## free-standing (100) slab of tetragonal (P42/nmc) ZrO₂ with 8 cation layers, (a, b, c) = (3.6, 3.6, 5.2) Å for indexing, 2:1 F-for-O exchange on both faces, 1 O replaced per face per 37 Å² cell
PBEsol on r2SCAN+rVV10 geometries results
remark: not checked against measurements
E_rel of the parent crystal (reference: bulk monoclinic P21/c): 78.7 meV per cation

## clean TiN(100), reaction [C2H3O2]* + WF6 → F* + [C2H3O2]WF5* at a full inhibitor layer of acetic acid (bound by AcOH → C2H3O2* + ½ H2; 5.6 per nm²), supercell area of 1.78 nm²
r2SCAN+rVV10 results
remark: not checked against measurements
reaction energy from the separated reactants to the adsorbed products: -0.78 eV

## AlMe3 adsorbed on fluorinated rutile SnO2(110), with 4.7 terminal F and 4.7 bridging F per nm², coverage 0.78 per nm², reacted: its Al on 2 F, rearranged, and in the adsorbate 1 Al-C bond opened and 1 C-C bond formed
r2SCAN+rVV10 results
remark: electrons probably enter the slab's conduction band, so it's sensitive to the cell and method
adsorbate Bader charge (all original atoms): 1.83 e
ΔE_vac on adsorption: -3.15 eV

## gas-phase reaction CH3CH2OH + Si(CH3)(OSiH3)3 → CH4 + Si(OSiH3)3(OCH2CH3), second reactant: a molecular model of a methyl; surface modeled: a low-k organosilicate
transition-state theory with Eckart tunneling on ωB97M-V//ωB97X-D3(BJ) results
remark: not checked against measurements
log10 of the high-pressure-limit rate constant (cm³ molecule⁻¹ s⁻¹) at 100 °C: -38.6
log10 of the high-pressure-limit rate constant (cm³ molecule⁻¹ s⁻¹) at 200 °C: -33.9
log10 of the high-pressure-limit rate constant (cm³ molecule⁻¹ s⁻¹) at 300 °C: -30.7
log10 of the high-pressure-limit rate constant (cm³ molecule⁻¹ s⁻¹) at 400 °C: -28.5

## a shorted capacitor of wurtzite Al0.75Y0.25N (0001) between N-ended TaN(111) electrodes, 8 cation planes thick, ordered alloy with zigzag chains of the rarer cation, rock-salt TaN strained to fit the film, abrupt single-domain model, planes counted from the interface that the polarization points away from
r2SCAN+rVV10 results
remark: not checked against measurements; the electrode is strained by up to 7.8%; an electrode reconstructed
polar cation–anion off-centring along the film normal in cation layer 1: 0.48 Å
polar cation–anion off-centring along the film normal in cation layer 2: 0.61 Å
polar cation–anion off-centring along the film normal in cation layer 3: 0.59 Å
polar cation–anion off-centring along the film normal in cation layer 4: 0.58 Å
polar cation–anion off-centring along the film normal in cation layer 5: 0.58 Å
polar cation–anion off-centring along the film normal in cation layer 6: 0.58 Å

## wet-etch step in which F⁻(aq) cleaves the Si-O bond of SiF₃-OB(OH)₂ (model cluster for borosilicate glass), 3 added explicit waters, c(etchant) = 1 mol/L, along the associative path
r2SCAN-D4/SMD//B3LYP-D4 results
remark: this method missed its lab check
G(reactant complex) − G(separated reactants) at 25 °C: 5.3 kJ/mol
Gibbs energy change from the separated reactants to the first intermediate (adduct) at 25 °C: -41.7 kJ/mol
Gibbs energy of the Si–O bond-forming transition state (TS2) at 25 °C measured from the reactants at infinite separation: -21.4 kJ/mol
ΔG(separated reactants → adduct Int2) at 25 °C: -38.6 kJ/mol
free energy of the third transition state (3 hydrogen transfers) relative to the isolated reactants at 25 °C: -16.3 kJ/mol
Gibbs free energy change for forming the third intermediate (adduct) from the isolated reactants at 25 °C: -27.6 kJ/mol

## MoCp(CO)2(NO) adsorbed on Mo(110)
optB88-vdW//rev-vdW-DF2 results
remark: the same calculation in rev-vdW-DF2 missed its lab check on binding energies; some starts fell apart, so it may be short-lived
harmonic Gibbs free energy of adsorption at 10 Pa and 200 °C: -4.37 eV
harmonic Gibbs free energy of adsorption at 10 Pa and 300 °C: -4.02 eV
harmonic Gibbs free energy of adsorption at 10 Pa and 400 °C: -3.68 eV

## Si₃H₈* → SiH₃SiH₂* + SiH₃* on Si-terminated Mo₃Si(110)
optB88-vdW//rev-vdW-DF2 results
remark: the same calculation in rev-vdW-DF2 missed its lab check; an earlier saddle may be higher; it probably has a faster way to split
forward barrier E_a,fwd, referenced to the adsorbed reactant: 0.43 eV
energy of the activated complex relative to the reactant in the gas phase: -1.52 eV